First-principles data

## otherwise hydrogen-terminated Si(110) surface, band of the Si-H stretch of SiH bonded to three Si (one mode per cell) at the reacting site after the step Cl* + H* → HCl(g) (at two top atoms that face each other across a trough (Ge-Cl and Ge-H)), 1.3 nm² cell
rev-vdW-DF2 results
remark: not checked against measurements; the product may have lower forms
infrared band strength per cell for out-of-plane polarisation: 8.1 km/mol